Calculated properties

Task: estimate the PBEsol result for Hg at the Cd position (Hg<sub>Cd</sub>) in CdF<sub>6</sub>Rb<sub>2</sub>Zn (#225) (1/4 substitution).
Answer: calculated max. energy gap near E<sub>F</sub> 2.487 eV and calculated HOMO-LUMO gap 2.487 eV

Q: What does HSE06 give for Lu at the Y position (Lu<sub>Y</sub>) in CuMg<sub>3</sub>Si<sub>2</sub>Y<sub>3</sub> (#189) (1/9 substitution)?
A: The energy of substitution is 0.21 eV.

Task: estimate the BEEF-vdW result for the (111) L12 Pd<sub>3</sub>V surface (4.4 Å slab).
Answer: electron work function 5.10 eV

Q: What does r2SCAN+D3(BJ)-ATM give for Cd<sub>4</sub>MgS<sub>8</sub>Zn<sub>3</sub> (#8) (remark: doubtful: it includes the strain energy of another functional's geometry)?
A: The E<sub>f</sub> is -1.00 eV per atom.

Task: estimate the PBEsol result for Mn at the Fe position (Mn<sub>Fe</sub>) in B<sub>2</sub>BaFe<sub>2</sub>O<sub>7</sub> (#155) (1/6 substitution) (remark: not the ground state).
Answer: cell parameter a 5.089 Å, cell length c 24.98 Å, average distance from the dopant site to its 4 nearest neighbors 1.870 Å and ΔV/V (per-atom volumes) -2.583 %

Q: What does LDA give for the (100) surface of Hg2Zn3S4Se (I-4m2) (7.9 Å film) (remark: doubtful: it includes the strain energy of another functional's geometry)?
A: The surface formation energy is 0.54 J/m^2.

Task: estimate the PBEsol result for a (010)-cut slab of C<sub>5</sub>Ti<sub>3</sub>V<sub>2</sub> (approximately 8 Å thick, with Ta on the outermost Ti sites).
Answer: near-Fermi-level density of states (DOS, window half-width ≈ 0.2 eV) 0.401 states/eV per atom

Q: What does PBEsol give for the (001) BrCsI<sub>2</sub> surface (#62) (4.8 Å slab)?
A: The VBM depth below vacuum is 6.09 eV.

Task: estimate the PBEsol result for O<sub>3</sub>Rh<sub>2</sub>(II).
Answer: volume per atom 10.0 Å³ per atom

Task: estimate the HSE06 result for the (100) SiTi<sub>2</sub>Zn<sub>5</sub> surface (#55) (13.7 Å slab).
Answer: electron work function 3.37 eV

Q: What does LDA give for CuSr<sub>2</sub> (#140)?
A: The near-Fermi-level density of states (DOS, window half-width ≈ 0.4 eV) is 0.811 states/eV per atom.

Q: What does r²SCAN give for Lu at the Ta position (Lu<sub>Ta</sub>) in SiTa<sub>2</sub> (#140) (1/16 substitution)?
A: The near-Fermi-level density of states (DOS, window half-width ≈ 0.4 eV) is 0.541 states/eV per atom.

Q: What does r2SCAN+D3(BJ)-ATM give for C<sub>2</sub>Hf<sub>4</sub>N<sub>5</sub>Zr<sub>3</sub> (#107)?
A: The near-Fermi-level density of states (DOS, window half-width ≈ 0.4 eV) is 0.262 states/eV per atom.

Q: What does HSE06 give for In<sub>4</sub>STe<sub>3</sub> (#42) (remark: doubtful: the cell and its end members may not have kept one structure)?
A: The mixing energy relative to InTe and InS in the I4/mcm structure is 16.00 meV/atom.

Q: What does PBEsol give for a neutral Ga-site vacancy (V<sub>Ga</sub>) (site 2 of 5) in AlAs<sub>3</sub>Ga<sub>5</sub>Sb<sub>3</sub> (#6) (24-atom supercell, referenced to the pure elements) (remark: doubtful)?
A: The defect formation enthalpy ΔH<sub>f</sub> is 2.07 eV.

Q: What does PBEsol give for the (100) surface of Ga5PAs4 (I-4m2) (4.0 Å film)?
A: The VBM depth below vacuum is 5.24 eV.

Q: What does PBEsol give for IrMo<sub>2</sub>ReTa<sub>4</sub> (#47)?
A: The E<sub>f</sub> is -0.37 eV per atom.

Q: What does MACE-MPA-0 (machine-learned potential) give for CoNi<sub>2</sub>Si<sub>4</sub>V<sub>2</sub> (#107)?
A: The volume per atom is 13.7 Å³ per atom.

Task: estimate the r2SCAN+SOC result for Rb substituting for K in K2HfH6 (P-62m) (25% Rb).
Answer: calculated max. energy gap near E<sub>F</sub> 4.105 eV and calculated HOMO-LUMO gap 4.105 eV

Task: estimate the r²SCAN result for CMo<sub>4</sub>N<sub>5</sub>NbW (#6).
Answer: volume per atom 10.3 Å³ per atom

Q: What does HSE06 give for a (100)-cut slab of Mo<sub>4</sub>W<sub>5</sub> (approximately 9 Å thick, with Ru on the outermost W sites)?
A: The calculated band gap is 0.00 eV.

Q: What does WC give for a (001) film of Co2Pt (about 11 Å thick, with Fe for the outermost Co)?
A: The electron work function is 4.79 eV.

Q: What does PBEsol give for the (110) Au<sub>3</sub>V<sub>2</sub> surface (#129) (9.3 Å slab) (remark: not the ground state)?
A: The largest single-site spin moment (m<sub>max</sub>) is 1.812 Bohr magnetons.

Q: What does PBEsol+DMFT give for Ta at the Ti position (Ta<sub>Ti</sub>) in Fe<sub>4</sub>InTi (#216) (1/4 substitution)?
A: The largest long-lived d-shell local moment in the paramagnetic state is 1.322 Bohr magnetons and the maximum equal-time d-shell moment is 2.155 Bohr magnetons.